Calculated properties

* In5AlN6 in P3m1, no. 156, neutral N vacancy (VN) (site 1 of 6), 36 atoms per supercell, pure elements as reference: DFT (PBE) defect formation energy 2.48 eV
* ordered Zr0.5Ti0.5O2 (100) surface in I-4m2, no. 119, 3.9-Å-thick slab: rigid-ion Morse (force field) surface energy 1.69 J/m²